Calculated properties

Crystal	Functional	Remark	Lowest hopping diffusion barrier [eV]	E_exch, barrier for swapping with a top-layer atom [eV]
single Cu adatom on Cu(111) with 25% of the surface-layer atoms replaced by Zr	RPBE	not checked against measurements; the added element's arrangement is assumed	0.521	0.514